Relaxed structures from a DFT study of randomly placed Zn atoms on Al sites in NiAl (Pm-3m); 6.1 per 100 lattice sites, or 12% of the Al sites

They can include metastable forms, forms that only their symmetry keeps from distorting, and reference structures, such as a clean host or a free molecule. Many lattices were held, and may come from another functional. Learned potentials proposed many of the starting structures, and made any amorphous part.

A periodic cell (93 Al, 106 Ni and 13 Zn atoms), relaxed in PBEsol with the lattice free:
212
Lattice="0.0104 -11.4229 5.7175 2.8552 -5.7088 -11.4246 14.314 2.8479 2.8689" pbc="T T T"
Zn 4.288 -7.138 -9.994
Al 10.009 -4.288 -9.985
Ni 2.847 -8.581 -8.555
Ni 5.737 -5.698 -8.557
Ni 8.571 -5.716 -8.565
Ni 11.451 -5.716 -8.566
Ni 5.724 -8.572 -8.538
Ni 2.856 -5.712 -8.54
Al 4.29 -7.143 -7.151
Zn 4.292 -12.845 -7.131
Al 4.29 -10.012 -7.131
Al 7.157 -9.989 -7.147
Al 7.154 -7.142 -7.132
Al 10.018 -7.144 -7.135
Al 12.879 -7.145 -7.134
Al 4.286 -4.285 -7.135
Al 7.151 -4.288 -7.119
Al 10.019 -4.288 -7.139
Al 12.875 -4.289 -7.135
Al 15.757 -4.273 -7.13
Ni 2.871 -14.279 -5.706
Ni 5.725 -14.309 -5.704
Ni 2.848 -11.413 -5.685
Ni 5.733 -11.396 -5.707
Ni 8.583 -11.395 -5.704
Ni 11.463 -11.414 -5.684
Ni 2.862 -8.569 -5.709
Ni 5.724 -8.566 -5.708
Ni 8.587 -8.57 -5.7
Ni 11.449 -8.575 -5.701
Ni 14.315 -8.57 -5.703
Ni 2.861 -5.71 -5.712
Ni 5.708 -5.729 -5.718
Ni 8.6 -5.727 -5.719
Ni 11.447 -5.714 -5.707
Ni 14.312 -5.712 -5.706
Ni 2.857 -2.853 -5.704
Ni 5.697 -2.854 -5.736
Ni 8.611 -2.852 -5.736
Ni 11.443 -2.855 -5.705
Ni 14.297 -2.88 -5.69
Al 4.28 -15.726 -4.278
Al 7.16 -15.695 -4.271
Al 4.315 -12.851 -4.294
Zn 7.157 -12.855 -4.272
Al 10.004 -12.853 -4.288
Al 12.885 -12.853 -4.269
Al 4.295 -9.993 -4.277
Al 7.157 -10.004 -4.277
Al 10.024 -9.993 -4.255
Al 12.887 -9.997 -4.274
Al 15.761 -9.997 -4.27
Al 4.289 -7.143 -4.279
Al 7.155 -7.122 -4.279
Al 10.023 -7.141 -4.278
Al 12.884 -7.141 -4.276
Al 15.743 -7.147 -4.268
Al 1.431 -4.281 -4.286
Al 4.305 -4.283 -4.281
Zn 7.153 -4.276 -4.282
Al 10.003 -4.289 -4.282
Al 12.876 -4.291 -4.275
Al 15.739 -4.293 -4.266
Al 10 -1.433 -4.263
Al 12.879 -1.435 -4.274
Al 15.739 -1.431 -4.287
Ni 14.302 -14.302 -2.853
Ni 2.865 -11.428 -2.855
Ni 11.465 -11.444 -2.856
Ni 14.3 -11.407 -2.852
Ni 5.73 -8.565 -2.853
Ni 8.573 -8.55 -2.865
Ni 11.469 -8.551 -2.858
Ni 2.866 -5.708 -2.854
Ni 2.863 -2.851 -2.858
Ni 11.453 -2.875 -2.86
Ni 2.883 -14.263 -2.847
Ni 5.711 -14.297 -2.838
Ni 8.605 -14.29 -2.829
Ni 11.457 -14.276 -2.845
Ni 5.719 -11.409 -2.838
Ni 8.594 -11.425 -2.847
Ni 2.864 -8.568 -2.848
Ni 14.316 -8.577 -2.839
Ni 5.706 -5.726 -2.835
Ni 8.606 -5.725 -2.835
Ni 11.447 -5.713 -2.843
Ni 14.313 -5.719 -2.84
Ni 5.7 -2.856 -2.828
Ni 8.6 -2.872 -2.838
Ni 14.311 -2.858 -2.844
Al 4.295 -12.85 -1.426
Al 7.158 -12.852 -1.424
Al 12.904 -12.856 -1.413
Zn 15.742 -12.858 -1.409
Al 10.031 -12.837 -1.419
Al 1.436 -9.997 -1.406
Al 4.299 -9.993 -1.427
Al 7.178 -9.994 -1.422
Zn 10.027 -9.989 -1.415
Al 12.865 -9.996 -1.412
Al 15.746 -10.018 -1.409
Al 10.019 -7.157 -1.415
Al 1.433 -7.135 -1.428
Al 4.296 -7.141 -1.408
Al 7.159 -7.142 -1.419
Al 12.886 -7.141 -1.413
Al 15.746 -7.148 -1.407
Al 1.431 -4.282 -1.434
Al 4.293 -4.284 -1.409
Al 7.155 -4.288 -1.44
Al 10.019 -4.273 -1.415
Al 12.884 -4.291 -1.416
Al 15.746 -4.291 -1.413
Al 1.433 -1.427 -1.414
Al 4.296 -1.425 -1.427
Al 7.168 -1.427 -1.441
Zn 10.02 -1.42 -1.416
Al 12.865 -1.436 -1.419
Ni 2.883 -11.433 -0.002
Ni 5.719 -11.407 -0.009
Ni 8.594 -11.431 0.011
Ni 11.466 -11.444 0.03
Ni 14.302 -11.409 0.027
Ni 2.869 -8.56 -0.016
Ni 5.746 -8.586 0.001
Ni 8.573 -8.557 0.031
Ni 11.466 -8.551 0.028
Ni 14.319 -8.574 0.017
Ni 2.835 -5.712 -0.011
Ni 5.758 -5.716 -0.017
Ni 8.585 -5.714 0.009
Ni 11.447 -5.714 0.008
Ni 14.32 -5.72 0.018
Ni 2.865 -2.857 -0.021
Ni 8.569 -2.872 0.016
Ni 11.465 -2.878 0.027
Ni 14.315 -2.861 0.008
Ni 5.741 -2.84 -0.013
Ni 2.874 0.012 -0.006
Ni 5.727 -0.007 0.007
Ni 8.558 -0.004 0.028
Ni 11.477 -0.009 0.032
Ni 14.313 -0.004 0.005
Zn 7.158 -12.87 1.432
Al 1.439 -12.831 1.435
Al 4.318 -12.847 1.434
Zn 1.438 -9.992 1.434
Al 4.285 -9.98 1.435
Al 7.157 -10.017 1.434
Al 10.026 -9.998 1.436
Al 12.887 -9.998 1.445
Al 15.752 -10.002 1.448
Zn 4.304 -7.125 1.431
Al 10.02 -7.14 1.439
Al 12.886 -7.141 1.444
Al 1.452 -4.267 1.432
Zn 4.303 -4.295 1.428
Al 7.142 -4.287 1.434
Al 10.017 -4.29 1.44
Al 12.886 -4.29 1.444
Al 4.28 -1.446 1.431
Al 7.154 -1.431 1.436
Al 10.019 -1.436 1.421
Al 12.89 -1.437 1.441
Al 10.02 1.421 1.419
Al 12.883 1.419 1.437
Al 1.452 -7.154 1.45
Al 7.144 -7.145 1.454
Ni 11.475 -11.429 2.845
Ni 8.594 -8.578 2.838
Ni 2.885 -11.435 2.873
Ni 5.725 -11.409 2.875
Ni 8.581 -11.413 2.854
Ni 14.323 -11.429 2.878
Ni 2.893 -8.569 2.878
Ni 5.726 -8.595 2.867
Ni 11.465 -8.556 2.862
Ni 14.306 -8.588 2.865
Ni 2.86 -5.704 2.873
Ni 5.739 -5.706 2.88
Ni 8.602 -5.707 2.854
Ni 11.451 -5.723 2.877
Ni 14.309 -5.699 2.863
Ni 8.587 -2.863 2.864
Ni 11.451 -2.861 2.865
Ni 14.328 -2.861 2.88
Ni 5.74 -2.846 2.874
Ni 11.454 -0.003 2.864
Ni 14.304 -0.019 2.861
Al 1.443 -9.979 4.269
Al 4.306 -10.004 4.295
Al 7.177 -9.984 4.297
Zn 10.029 -10.013 4.298
Al 12.874 -10.001 4.3
Al 10.008 -7.161 4.298
Al 4.303 -7.142 4.299
Zn 7.166 -7.146 4.299
Al 12.905 -7.145 4.302
Al 7.164 -4.302 4.297
Al 10.026 -4.291 4.296
Al 12.885 -4.287 4.297
Al 12.886 -1.433 4.294
Ni 5.732 -8.596 5.721
Ni 11.47 -8.555 5.735
Ni 14.309 -8.586 5.746
Ni 11.461 -5.724 5.724
Ni 14.294 -5.715 5.729
Ni 14.313 -2.848 5.705
Ni 8.594 -8.571 5.751
Al 12.887 -7.144 7.174
Ni 14.328 -8.57 8.555

A periodic cell (93 Al, 106 Ni and 13 Zn atoms), relaxed in PBEsol with the lattice free:
212
Lattice="-2.8554 5.7053 -11.4124 2.8632 -11.4215 -5.7136 -14.3213 -2.8604 0.0072" pbc="T T T"
Al -7.153 -7.16 -15.672
Al -12.886 -7.146 -15.668
Al -10.022 -7.145 -15.69
Al -4.285 -7.141 -15.698
Al -7.155 -4.295 -15.713
Al -4.285 -4.273 -15.716
Al -1.421 -4.294 -15.7
Ni -11.431 -8.589 -14.278
Ni -8.62 -8.569 -14.262
Ni -14.334 -5.701 -14.276
Ni -11.435 -5.7 -14.272
Ni -8.607 -5.703 -14.278
Ni -5.7 -5.695 -14.288
Ni -2.862 -5.709 -14.268
Ni -0.007 -5.733 -14.284
Ni -14.315 -2.867 -14.257
Ni -11.47 -2.877 -14.277
Ni -8.561 -2.876 -14.282
Ni -5.747 -2.886 -14.269
Ni -2.829 -2.891 -14.269
Zn -4.288 -1.435 -12.855
Al -12.886 -9.988 -12.838
Al -10.021 -10.008 -12.844
Zn -12.886 -7.145 -12.84
Al -10.022 -7.14 -12.825
Zn -7.152 -7.137 -12.847
Al -4.306 -7.14 -12.842
Al -1.435 -7.144 -12.842
Al -12.89 -4.304 -12.838
Al -10.018 -4.263 -12.847
Al -7.152 -4.305 -12.847
Al -4.285 -4.272 -12.843
Al -1.407 -4.291 -12.842
Al -15.745 -1.436 -12.833
Al -12.868 -1.423 -12.838
Zn -10.016 -1.442 -12.843
Al -7.153 -1.422 -12.841
Al -1.443 -1.43 -12.839
Zn -7.152 1.428 -12.833
Al -4.303 1.405 -12.838
Ni -11.451 -8.6 -11.416
Ni -8.587 -8.598 -11.422
Ni -5.719 -8.587 -11.403
Ni -2.863 -8.575 -11.412
Ni 0 -8.572 -11.414
Ni -14.329 -5.704 -11.393
Ni -11.448 -5.687 -11.418
Ni -8.591 -5.685 -11.424
Ni -5.709 -5.7 -11.404
Ni -2.862 -5.715 -11.42
Ni -0.008 -5.729 -11.4
Ni -14.315 -2.863 -11.411
Ni -11.467 -2.874 -11.4
Ni -8.569 -2.872 -11.405
Ni -5.735 -2.869 -11.409
Ni -2.845 -2.875 -11.403
Ni -14.324 -0.023 -11.394
Ni -11.46 -0.018 -11.399
Ni -8.572 -0.023 -11.404
Ni -5.725 -0.008 -11.388
Ni -2.853 0.01 -11.402
Ni -2.856 2.848 -11.416
Ni -14.329 2.863 -11.388
Ni -11.444 2.876 -11.409
Ni -8.59 2.879 -11.415
Ni -5.708 2.864 -11.403
Al -12.885 -10.006 -9.984
Al -10.019 -9.987 -9.989
Al -7.157 -10.004 -9.978
Al -4.298 -9.999 -9.975
Al -12.867 -7.146 -10.002
Zn -10.02 -7.139 -9.988
Al -7.175 -7.138 -10.011
Al -4.296 -7.14 -9.99
Al -1.433 -7.144 -9.988
Al -12.886 -4.286 -9.981
Al -10.018 -4.301 -9.984
Al -7.153 -4.286 -9.984
Al -4.291 -4.291 -9.983
Al -1.429 -4.291 -9.984
Al -12.885 -1.439 -9.979
Al -10.017 -1.423 -10.001
Al -7.153 -1.438 -9.979
Al -4.292 -1.435 -10
Al -1.428 -1.429 -9.984
Al -15.746 1.415 -9.978
Al -12.866 1.419 -9.997
Zn -10.017 1.423 -9.978
Al -7.169 1.422 -9.999
Al -4.294 1.427 -9.98
Al -1.429 1.423 -9.983
Al -4.29 4.277 -9.983
Ni -5.729 -11.453 -8.585
Ni -11.45 -11.425 -8.558
Ni -8.6 -11.439 -8.572
Ni -8.582 -8.572 -8.561
Ni -2.862 -8.551 -8.581
Ni 0.01 -8.562 -8.574
Ni -5.736 -8.543 -8.59
Ni -14.312 -5.721 -8.562
Ni -5.733 -5.724 -8.561
Ni -2.86 -5.723 -8.554
Ni 0.005 -5.714 -8.565
Ni -14.318 -2.861 -8.553
Ni -11.445 -2.86 -8.561
Ni -8.594 -2.859 -8.561
Ni -5.718 -2.859 -8.557
Ni -2.865 -2.858 -8.56
Ni -14.315 -0.007 -8.555
Ni -5.721 -0.007 -8.559
Ni -2.865 -0.005 -8.559
Ni -8.554 2.848 -8.556
Ni -5.73 2.851 -8.558
Ni -2.86 2.856 -8.554
Ni -11.462 -8.585 -8.55
Ni -11.468 -5.704 -8.545
Ni -8.571 -5.704 -8.545
Ni -11.461 -0.021 -8.546
Ni -8.575 -0.019 -8.545
Al -10.021 -7.141 -7.15
Al -10.03 -12.854 -7.131
Al -12.881 -10.002 -7.135
Al -10.004 -10 -7.133
Zn -7.144 -10.005 -7.129
Zn -4.307 -9.998 -7.135
Zn -1.444 -10 -7.137
Al 1.422 -9.997 -7.14
Al -7.158 -7.156 -7.129
Al -4.299 -7.156 -7.136
Al -1.428 -7.157 -7.12
Al -12.885 -7.144 -7.134
Al -12.886 -4.287 -7.129
Al -10.02 -4.288 -7.128
Al -7.158 -4.29 -7.132
Al -4.296 -4.295 -7.134
Al -1.428 -4.289 -7.14
Al -12.883 -1.436 -7.128
Al -10.018 -1.434 -7.13
Al -7.157 -1.436 -7.131
Al -4.293 -1.434 -7.115
Al -1.428 -1.433 -7.138
Al -10.018 1.437 -7.148
Al -7.154 1.421 -7.129
Al -4.295 1.426 -7.131
Al -1.428 1.429 -7.134
Ni -5.729 -11.455 -5.68
Ni -11.456 -11.426 -5.706
Ni -8.61 -11.442 -5.692
Ni -2.864 -11.449 -5.691
Ni 0.007 -11.436 -5.707
Ni -11.451 -8.572 -5.713
Ni -8.604 -8.554 -5.695
Ni -2.878 -8.557 -5.702
Ni 0.026 -8.568 -5.714
Ni -5.728 -8.541 -5.681
Ni -11.453 -5.716 -5.705
Ni -8.593 -5.718 -5.703
Ni -5.726 -5.717 -5.702
Ni -2.875 -5.705 -5.721
Ni 0.017 -5.703 -5.728
Ni -14.32 -2.863 -5.702
Ni -11.45 -2.862 -5.7
Ni -8.591 -2.863 -5.701
Ni -5.74 -2.878 -5.718
Ni -2.845 -2.88 -5.72
Ni -0.001 -2.858 -5.71
Ni -14.316 -0.005 -5.702
Ni -11.446 0 -5.707
Ni -8.592 -0.001 -5.704
Ni -5.737 0.013 -5.713
Ni -2.848 0.014 -5.717
Al -10.031 -9.996 -4.281
Al -7.164 -9.994 -4.298
Al -12.886 -7.145 -4.282
Al -10.027 -7.143 -4.282
Al -7.158 -7.141 -4.261
Al -4.281 -7.137 -4.283
Zn -1.427 -7.14 -4.27
Al 1.419 -7.135 -4.287
Al -12.891 -4.289 -4.277
Al -10.023 -4.285 -4.26
Al -7.161 -4.287 -4.28
Al -4.296 -4.268 -4.266
Al -1.428 -4.304 -4.286
Al -12.887 -1.43 -4.279
Al -10.018 -1.434 -4.28
Al -7.144 -1.434 -4.282
Zn -4.294 -1.439 -4.285
Al -1.443 -1.433 -4.285
Al -4.294 1.406 -4.262
Al -1.425 1.426 -4.28
Ni -11.47 -5.73 -2.863
Ni -8.589 -5.71 -2.871
Ni -5.723 -5.707 -2.872
Ni -2.881 -5.7 -2.867
Ni 0.023 -5.685 -2.853
Ni -2.831 -2.861 -2.851
Ni -0.001 -2.859 -2.854
Ni -11.471 -2.843 -2.861
Ni -8.573 -2.848 -2.853
Ni -5.741 -0.014 -2.857
Ni -2.838 -0.009 -2.85
Ni -14.32 -2.865 -2.845
Ni -5.761 -2.859 -2.841
Al -12.873 -4.29 -1.421
Zn -10.03 -4.282 -1.422
Al -7.161 -4.3 -1.405
Al -10.027 -1.433 -1.419
Al -7.164 -1.413 -1.42
Al -4.294 -1.432 -1.443
Al -1.422 -1.432 -1.425
Ni -14.316 -2.862 0.007

A periodic cell (93 Al, 106 Ni and 13 Zn atoms), relaxed in PBEsol with the lattice free:
212
Lattice="0.0019 -5.7221 11.4258 -8.5868 8.5828 5.7113 -11.4483 -8.5811 -2.8574" pbc="T T T"
Al -10 -7.15 -1.447
Al -12.878 -7.133 -1.416
Ni -11.423 -8.575 -0.031
Ni -14.327 -5.71 -0.01
Ni -11.421 -5.724 -0.005
Ni -8.604 -5.703 0.008
Ni -8.6 -2.871 0.008
Ni -5.739 -2.874 0.039
Ni -0.015 -0.011 0.015
Zn -12.891 -7.163 1.429
Al -10.036 -7.149 1.426
Al -15.744 -4.305 1.427
Al -12.878 -4.304 1.408
Al -10.02 -4.287 1.427
Al -7.16 -4.289 1.43
Al -4.292 -4.291 1.415
Al -12.88 -1.43 1.427
Al -10.017 -1.423 1.43
Al -7.156 -1.428 1.411
Al -4.29 -1.43 1.426
Al -1.43 -1.428 1.442
Al -4.291 1.43 1.441
Ni -5.732 -2.871 2.842
Ni -2.864 -2.885 2.829
Ni -14.299 -0.01 2.841
Ni -5.747 -0.003 2.827
Ni -2.859 0.003 2.806
Ni -5.735 2.877 2.841
Ni -11.423 -8.583 2.882
Ni -8.591 -8.576 2.851
Ni -14.308 -5.693 2.877
Ni -11.439 -5.704 2.865
Ni -8.59 -5.722 2.855
Ni -5.725 -5.72 2.858
Ni -17.173 -2.857 2.855
Ni -14.309 -2.863 2.853
Ni -11.45 -2.859 2.854
Ni -8.586 -2.854 2.858
Ni -17.171 -0.033 2.852
Ni -11.453 0.008 2.86
Ni -8.582 0 2.856
Ni -8.571 2.848 2.873
Al -12.879 -10.017 4.272
Al -10.016 -10.013 4.286
Al -12.881 -7.152 4.267
Al -10.02 -7.15 4.284
Al -7.156 -7.15 4.284
Al -15.742 -4.285 4.283
Al -12.879 -4.286 4.283
Al -10.016 -4.289 4.284
Al -7.156 -4.29 4.282
Al -4.294 -4.274 4.295
Al -18.606 -1.429 4.281
Al -15.742 -1.411 4.285
Al -12.88 -1.425 4.285
Al -10.016 -1.426 4.286
Al -7.14 -1.429 4.28
Zn -4.279 -1.417 4.279
Zn -1.436 -1.417 4.28
Zn -15.745 1.431 4.286
Al -12.899 1.449 4.286
Al -10.015 1.431 4.284
Al -7.135 1.43 4.284
Zn -4.285 1.417 4.288
Zn -12.881 4.301 4.288
Al -10.034 4.29 4.267
Al -7.156 4.293 4.285
Ni -11.466 -11.429 5.699
Ni -14.311 -8.589 5.705
Ni -11.45 -8.586 5.713
Ni -8.581 -8.581 5.712
Ni -14.311 -5.721 5.706
Ni -11.452 -5.722 5.708
Ni -8.583 -5.725 5.714
Ni -5.735 -5.734 5.698
Ni -17.173 -2.857 5.715
Ni -14.314 -2.851 5.711
Ni -11.446 -2.857 5.714
Ni -8.584 -2.861 5.712
Ni -5.751 -2.859 5.704
Ni -2.844 -2.875 5.719
Ni -17.198 -0.012 5.728
Ni -14.296 -0.009 5.727
Ni -11.448 0.005 5.713
Ni -8.581 0 5.712
Ni -5.747 -0.006 5.735
Ni -11.432 2.843 5.724
Ni -14.315 2.865 5.74
Ni -8.586 2.861 5.709
Ni -5.738 2.877 5.727
Ni -11.418 5.724 5.734
Ni -8.595 5.724 5.704
Ni -2.861 -0.009 5.763
Al -10.014 -10.029 7.138
Al -15.743 -7.151 7.134
Al -12.88 -7.153 7.133
Al -10.013 -7.154 7.138
Al -15.741 -4.289 7.14
Al -12.88 -4.289 7.138
Al -10.016 -4.291 7.139
Al -7.137 -4.292 7.14
Zn -4.29 -4.29 7.141
Al -1.445 -4.309 7.142
Al -4.291 -1.454 7.125
Al -18.624 -1.43 7.141
Al -15.747 -1.427 7.141
Al -12.878 -1.426 7.144
Al -10.015 -1.429 7.144
Al -7.155 -1.433 7.142
Al -15.748 1.434 7.122
Al -12.879 1.434 7.143
Al -10.015 1.432 7.145
Al -7.153 1.429 7.142
Al -4.291 1.427 7.122
Al -10.016 4.291 7.138
Al -7.156 4.293 7.14
Al -12.878 -10.012 7.156
Al -7.15 -7.151 7.158
Al -4.276 -7.132 7.155
Ni -14.331 -8.564 8.545
Ni -11.429 -8.566 8.547
Ni -5.728 -8.59 8.532
Ni -11.444 -11.444 8.571
Ni -8.58 -11.408 8.574
Ni -8.596 -8.6 8.559
Ni -17.175 -5.719 8.57
Ni -14.308 -5.724 8.566
Ni -11.448 -5.728 8.566
Ni -8.597 -5.708 8.551
Ni -5.731 -5.713 8.561
Ni -2.843 -5.715 8.591
Ni -20.023 -2.877 8.586
Ni -17.175 -2.861 8.57
Ni -14.311 -2.86 8.569
Ni -11.448 -2.859 8.569
Ni -8.586 -2.864 8.569
Ni -5.734 -2.852 8.585
Ni -2.842 -2.853 8.587
Ni -14.317 0.004 8.567
Ni -11.442 0.002 8.575
Ni -8.592 0.001 8.574
Ni -5.717 -0.007 8.561
Ni -11.447 2.868 8.572
Ni -8.584 2.861 8.57
Ni -5.719 2.858 8.568
Ni -8.571 5.707 8.554
Zn -12.878 -10.003 9.993
Al -10.031 -10.008 9.996
Al -7.14 -10.01 9.999
Al -15.743 -7.155 9.994
Al -12.878 -7.172 9.993
Al -9.999 -7.151 9.994
Zn -7.146 -7.151 10.001
Zn -4.304 -7.164 10.007
Al -18.604 -4.29 10.017
Al -15.74 -4.292 9.997
Al -12.88 -4.296 9.995
Al -10.019 -4.291 9.995
Al -7.153 -4.311 9.996
Al -4.287 -4.309 9.984
Al -1.411 -4.293 10
Al -15.739 -1.425 9.996
Al -12.882 -1.428 9.999
Al -10.018 -1.431 10.017
Al -7.152 -1.437 9.994
Al -4.291 -1.436 9.993
Al -12.879 1.436 9.995
Al -10.014 1.434 10.016
Al -7.151 1.43 9.995
Al -10.014 4.308 9.995
Al -7.154 4.292 9.999
Ni -14.325 -8.574 11.441
Ni -11.431 -8.561 11.44
Ni -17.158 -5.735 11.408
Ni -14.312 -5.726 11.424
Ni -11.448 -5.724 11.42
Ni -8.606 -5.702 11.44
Ni -2.842 -5.707 11.439
Ni -14.311 -2.863 11.427
Ni -11.469 -2.873 11.411
Ni -8.57 -2.878 11.409
Ni -5.716 -2.869 11.421
Ni -2.874 -2.88 11.409
Ni -17.15 -2.843 11.408
Ni -14.303 0.01 11.43
Ni -11.481 0.004 11.404
Ni -8.55 -0.005 11.395
Ni -5.724 -0.006 11.426
Ni -11.449 2.867 11.392
Ni -8.571 2.879 11.414
Ni -5.715 -5.698 11.45
Zn -10.014 1.415 12.844
Al -15.742 -7.156 12.851
Zn -18.595 -4.288 12.851
Al -15.757 -4.292 12.868
Al -12.882 -4.292 12.853
Al -10.018 -4.272 12.854
Al -7.152 -4.291 12.853
Al -15.735 -1.426 12.852
Al -12.864 -1.428 12.867
Zn -10.014 -1.419 12.85
Al -7.168 -1.434 12.851
Al -4.277 -1.433 12.85
Al -7.17 1.429 12.853
Ni -14.313 -2.857 14.252
Ni -11.45 -2.888 14.282
Ni -11.451 0.005 14.283
Ni -8.56 0.001 14.312
Ni -5.728 -0.005 14.277
Ni -8.592 2.858 14.28
Al -10.029 1.43 15.699
Al -7.156 1.446 15.708
